Task: estimate the r2SCAN, with independent particles result for Hf2IrRh3Zn2 (Pn-3m, No. 224).
Answer: k (film, λ = 365 nm) 2.07 and thin-film refractive index (n) at λ = 365 nm 3.14

Q: What does r2SCAN, with independent particles give for Ru4Sc3Ti (Im-3m, No. 229)?
A: The k (film, λ = 365 nm) is 2.67 and the thin-film refractive index (n) at λ = 365 nm is 3.34.

Q: What does r2SCAN, with independent particles give for AsMg4Si (Cmmm, No. 65)?
A: The k (film, λ = 365 nm) is 2.47 and the thin-film refractive index (n) at λ = 365 nm is 3.07.

Q: What does r2SCAN, with independent particles give for Mo4N3Ta (P-6m2, No. 187)?
A: The k (film, λ = 365 nm) is 2.74 and the thin-film refractive index (n) at λ = 365 nm is 3.43.

Task: estimate the r2SCAN+rVV10, with independent particles result for Ge3Se2S (P-3m1).
Answer: k (film, λ = 365 nm) 2.28 and thin-film refractive index (n) at λ = 365 nm 3.70

Task: estimate the r2SCAN with the gap of HSE06, with independent particles result for chalcopyrite As2BeGe.
Answer: k (film, λ = 365 nm) 1.22 and thin-film refractive index (n) at λ = 365 nm 3.84

Q: What does r2SCAN, with independent particles give for BIr3Sc (Pbam, No. 55)?
A: The k (film, λ = 365 nm) is 3.19 and the thin-film refractive index (n) at λ = 365 nm is 2.93.

Q: What does r2SCAN with the gap of HSE06, with independent particles give for rock salt PbSe (Fm-3m, No. 225)?
A: The k (film, λ = 365 nm) is 4.44 and the thin-film refractive index (n) at λ = 365 nm is 2.93.